According to LAK on r2SCAN geometries, an O vacancy (charge +1; the missing O was bonded to 1 Ga and 3 Zn; nearest metals Ga at 1.5 Å, Zn at 1.9 Å, Zn at 2.2 Å, Zn at 2.3 Å and Zn at 3.4 Å) in amorphous Ga-Zn oxide (Ga:Zn = 1:5) (remark: not checked against measurements; a learned potential made the glass; this form is never the stable one in HSE06) has a standard deviation σ of the entire In, Ga and H hyperfine pattern in ESR of 42.9 mT, a second-moment width √M_2 of the full In, Ga and H ESR hyperfine envelope omitting the nucleus with the largest share of M_2 of 0.3 mT and a spin participation number divided by the number of atoms in the cell (N ≈ 150) of 0.058. At the r²SCAN level, an O vacancy (charge +1; the missing O was bonded to 2 Ga and 2 Zn; nearest metals Ga at 1.8 Å, Zn at 2.0 Å, Zn at 2.3 Å, Ga at 2.4 Å and Ga at 3.6 Å) in amorphous phase of InGaZnO₄ (3 K/ps quench) (remark: not checked against measurements; a learned potential made the glass; this form is never the stable one in HSE06) shows a standard deviation σ of the entire In, Ga and H hyperfine pattern in ESR of 53.5 mT, a second-moment width √M_2 of the full In, Ga and H ESR hyperfine envelope omitting the nucleus with the largest share of M_2 of 6.5 mT and a spin participation number divided by the number of atoms in the cell (N ≈ 170) of 0.050. According to r²SCAN, an O vacancy (charge +1) in amorphous oxide with a metal composition of In:Ga:Zn = 5:1:3 (remark: not checked against measurements; a learned potential made the glass; such forms are almost never the stable ones; most sites may ionize in a larger cell; some sites aren't minima in HSE06; some sites ionize in HSE06) has an rms width of the whole ESR spectrum from In, Ga and H hyperfine splittings (mean of 15 sites) of 167.8 mT, a minimum standard deviation of the full EPR spectrum due to In, Ga and H hyperfine coupling among 15 sites of 24.3 mT, a highest root-mean-square width of the overall ESR hyperfine envelope from In, Ga and H nuclei among 15 sites of 412.1 mT and a standard deviation (1σ) across 15 sites of the overall rms ESR linewidth from In, Ga and H hyperfine coupling of 126.9 mT. At the r²SCAN level, an O vacancy holding one H (charge 0; as H on metal; the missing O was bonded to 3 Ga; nearest metals Ga at 1.7 Å, Ga at 1.8 Å, Ga at 2.4 Å, Ga at 3.4 Å and Ga at 3.7 Å) in gallium zinc oxide (amorphous, 5 Ga per 1 Zn) (remark: not checked against measurements; a learned potential made the glass; this form is never the stable one in HSE06) shows a standard deviation σ of the entire In, Ga and H hyperfine pattern in ESR of 49.7 mT, a second-moment width √M_2 of the full In, Ga and H ESR hyperfine envelope omitting the nucleus with the largest share of M_2 of 22.7 mT and a spin participation number divided by the number of atoms in the cell (N ≈ 170) of 0.044. At the r²SCAN level, an O vacancy holding one H (charge 0; as H on metal; the missing O was bonded to 4 Zn; nearest metals Zn at 1.7 Å, Zn at 1.8 Å, Zn at 2.3 Å, Zn at 3.2 Å and Zn at 3.4 Å) in indium zinc oxide (amorphous, 1 In per 2 Zn) (remark: not checked against measurements; a learned potential made the glass; this form is never the stable one in HSE06) shows a standard deviation σ of the entire In, Ga and H hyperfine pattern in ESR of 548.3 mT, a second-moment width √M_2 of the full In, Ga and H ESR hyperfine envelope omitting the nucleus with the largest share of M_2 of 5.0 mT and a spin participation number divided by the number of atoms in the cell (N ≈ 160) of 0.042. According to r²SCAN, interstitial H (charge 0; as H on metal; nearest metals Ga at 2.0 Å, Ga at 2.7 Å, Ga at 2.8 Å, Ga at 3.0 Å and Ga at 3.1 Å) in amorphous In-Ga oxide (In:Ga = 1:2) (remark: not checked against measurements; a learned potential made the glass; this form is never the stable one in HSE06) has a standard deviation σ of the entire In, Ga and H hyperfine pattern in ESR of 23.7 mT, a second-moment width √M_2 of the full In, Ga and H ESR hyperfine envelope omitting the nucleus with the largest share of M_2 of 7.5 mT and a spin participation number divided by the number of atoms in the cell (N ≈ 180) of 0.018. At the LAK on r2SCAN geometries level, an O vacancy (charge +1; the missing O was bonded to 3 Ga; nearest metals Ga at 1.7 Å, Ga at 2.7 Å, Ga at 3.2 Å, Zn at 3.3 Å and Zn at 3.4 Å) in amorphous oxide with a metal composition of In:Ga:Zn = 1:2:1 (remark: not checked against measurements; a learned potential made the glass; this form is never the stable one in HSE06) shows a standard deviation σ of the entire In, Ga and H hyperfine pattern in ESR of 156.7 mT, a second-moment width √M_2 of the full In, Ga and H ESR hyperfine envelope omitting the nucleus with the largest share of M_2 of 8.2 mT and a spin participation number divided by the number of atoms in the cell (N ≈ 170) of 0.021. At the HSE06 on r2SCAN geometries level, an O vacancy (charge +1; the missing O was bonded to 3 In and 1 Ga; nearest metals Ga at 1.9 Å, In at 2.1 Å, In at 2.4 Å, In at 2.5 Å and In at 3.7 Å) in indium gallium oxide (amorphous, 3 In per 1 Ga) (remark: not checked against measurements; a learned potential made the glass; this form is never the stable one in HSE06) shows a standard deviation σ of the entire In, Ga and H hyperfine pattern in ESR of 64.6 mT, a second-moment width √M_2 of the full In, Ga and H ESR hyperfine envelope omitting the nucleus with the largest share of M_2 of 42.6 mT and a spin participation number divided by the number of atoms in the cell (N ≈ 180) of 0.053. At the r²SCAN level, an O vacancy (charge +1; the missing O was bonded to 1 In and 3 Ga; nearest metals Ga at 1.9 Å, Ga at 2.2 Å, Ga at 2.3 Å, In at 2.5 Å and Ga at 3.4 Å) in amorphous In-Ga oxide (In:Ga = 1:5) (remark: not checked against measurements; a learned potential made the glass; this form is never the stable one in HSE06) shows a standard deviation σ of the entire In, Ga and H hyperfine pattern in ESR of 90.4 mT, a second-moment width √M_2 of the full In, Ga and H ESR hyperfine envelope omitting the nucleus with the largest share of M_2 of 21.6 mT and a spin participation number divided by the number of atoms in the cell (N ≈ 180) of 0.040. At the LAK on r2SCAN geometries level, interstitial H (charge 0; as H on metal; nearest metals Zn at 1.8 Å, Zn at 1.8 Å, Ga at 2.4 Å, Ga at 2.7 Å and Zn at 3.0 Å) in amorphous oxide with a metal composition of In:Ga:Zn = 1:3:6 (remark: not checked against measurements; a learned potential made the glass; the structure isn't a minimum in HSE06; this form is never the stable one in HSE06) shows a standard deviation σ of the entire In, Ga and H hyperfine pattern in ESR of 14.7 mT, a second-moment width √M_2 of the full In, Ga and H ESR hyperfine envelope omitting the nucleus with the largest share of M_2 of 1.7 mT and a spin participation number divided by the number of atoms in the cell (N ≈ 150) of 0.050. At the HSE06 on r2SCAN geometries level, an O vacancy (charge +1; the missing O was bonded to 2 Ga and 1 Zn; nearest metals Zn at 1.5 Å, Ga at 1.8 Å, Ga at 3.0 Å, Ga at 3.1 Å and Ga at 3.3 Å) in gallium zinc oxide (amorphous, 1 Ga per 1 Zn) (remark: not checked against measurements; a learned potential made the glass; this form is never the stable one in HSE06) shows a standard deviation σ of the entire In, Ga and H hyperfine pattern in ESR of 92.9 mT, a second-moment width √M_2 of the full In, Ga and H ESR hyperfine envelope omitting the nucleus with the largest share of M_2 of 2.4 mT and a spin participation number divided by the number of atoms in the cell (N ≈ 160) of 0.034. According to r²SCAN, interstitial H (charge 0; as H on metal; nearest metals Zn at 1.7 Å, Zn at 2.8 Å, Ga at 2.9 Å, In at 3.2 Å and In at 3.3 Å) in amorphous In-Ga-Zn oxide (In:Ga:Zn = 2:1:2) (remark: not checked against measurements; a learned potential made the glass; the structure isn't a minimum in HSE06; this form is never the stable one in HSE06) has a standard deviation σ of the entire In, Ga and H hyperfine pattern in ESR of 18.3 mT, a second-moment width √M_2 of the full In, Ga and H ESR hyperfine envelope omitting the nucleus with the largest share of M_2 of 5.0 mT and a spin participation number divided by the number of atoms in the cell (N ≈ 160) of 0.034. According to LAK on r2SCAN geometries, an O vacancy (charge +1; the missing O was bonded to 3 In; nearest metals In at 1.9 Å, In at 2.1 Å, In at 2.2 Å, Zn at 3.5 Å and Zn at 3.6 Å) in indium zinc oxide (amorphous, 2 In per 1 Zn) (remark: not checked against measurements; a learned potential made the glass; the structure isn't a minimum in HSE06; it may ionize in a larger cell; this form is never the stable one in HSE06) has a standard deviation σ of the entire In, Ga and H hyperfine pattern in ESR of 219.9 mT, a second-moment width √M_2 of the full In, Ga and H ESR hyperfine envelope omitting the nucleus with the largest share of M_2 of 53.4 mT and a spin participation number divided by the number of atoms in the cell (N ≈ 170) of 0.073. At the LAK on r2SCAN geometries level, an O vacancy (charge +1; the missing O was bonded to 3 In and 1 Ga; nearest metals Ga at 1.9 Å, In at 2.3 Å, In at 2.6 Å, In at 2.6 Å and Ga at 3.2 Å) in amorphous oxide with a metal composition of In:Ga:Zn = 1:4:1 (remark: not checked against measurements; a learned potential made the glass; this form is never the stable one in HSE06) shows a standard deviation σ of the entire In, Ga and H hyperfine pattern in ESR of 90.6 mT, a second-moment width √M_2 of the full In, Ga and H ESR hyperfine envelope omitting the nucleus with the largest share of M_2 of 62.9 mT and a spin participation number divided by the number of atoms in the cell (N ≈ 170) of 0.059. According to LAK on r2SCAN geometries, an O vacancy (charge +1; the missing O was bonded to 2 In and 2 Zn; nearest metals In at 2.0 Å, Zn at 2.2 Å, Zn at 2.6 Å, In at 3.2 Å and In at 3.5 Å) in amorphous oxide with a metal composition of In:Ga:Zn = 4:2:3 (remark: not checked against measurements; a learned potential made the glass; it may ionize in a larger cell; this form is never the stable one in HSE06) has a standard deviation σ of the entire In, Ga and H hyperfine pattern in ESR of 409.7 mT, a second-moment width √M_2 of the full In, Ga and H ESR hyperfine envelope omitting the nucleus with the largest share of M_2 of 53.6 mT and a spin participation number divided by the number of atoms in the cell (N ≈ 170) of 0.070. According to HSE06 on r2SCAN geometries, an O vacancy holding two H (charge +1; as two H on metals; the missing O was bonded to 2 Ga and 2 Zn; nearest metals Ga at 2.2 Å, Zn at 2.4 Å, Ga at 2.4 Å, Zn at 2.6 Å and Ga at 3.6 Å) in gallium zinc oxide (amorphous, 2 Ga per 1 Zn) (remark: not checked against measurements; a learned potential made the glass; this form is never the stable one in HSE06) has a standard deviation σ of the entire In, Ga and H hyperfine pattern in ESR of 18.4 mT, a second-moment width √M_2 of the full In, Ga and H ESR hyperfine envelope omitting the nucleus with the largest share of M_2 of 7.6 mT and a spin participation number divided by the number of atoms in the cell (N ≈ 170) of 0.033.